Computed values

ordered Al2S2Te0.5Se0.5 in Imm2, No. 44 / r²SCAN+D3(BJ) / average electronic part of the relative permittivity 4.674 / n_avg (long-wavelength limit, mean over directions) 2.162
LaCO3F in P-62m / r²SCAN+D4 / average electronic part of the relative permittivity 3.103 / n_avg (long-wavelength limit, mean over directions) 1.762 / double refraction (ne − no) 0.123
magnesium zinc oxide (Mg3Zn4O7) in R3m, No. 160, +3% biaxial strain in the (0001) plane, other dimensions held / DFT (PBEsol) (remark: doubtful) / average electronic part of the relative permittivity 4.261 / n_avg (long-wavelength limit, mean over directions) 2.064
ordered Si0.5Ge0.5 in P21, No. 4 / DFT (r2SCAN) / average electronic part of the relative permittivity 21.49 / n_avg (long-wavelength limit, mean over directions) 4.636